Computed values

Q: What does PET-OMat-S (machine-learned potential) give for Ni2Pt2Ge3Si (#6)?
A: The shear modulus (VRH average) is 50.85 GPa, the E_VRH is 135.8 GPa, the VRH Poisson's ratio is 0.335, the isotropic aggregate VP is 4.434 km/s, the transverse acoustic velocity vT in polycrystalline form is 2.207 km/s and the θD from elastic constants is 299.1 K.

Q: What does rev-vdW-DF2 give for Mo2TiWTe8 (#44)?
A: The D(E) averaged from about 0.4 eV below to about 0.4 eV above EF is 0.458 states/eV per atom.